Calculated properties

With r2SCAN meta-GGA, we obtain for N on O's site next to Sn on Hf's site in monoclinic HfO2 [P21/c] (remark: the host may rearrange around N_O–Sn_Hf(+5)) a (4+/5+) level relative to the valence band maximum of -0.30 eV.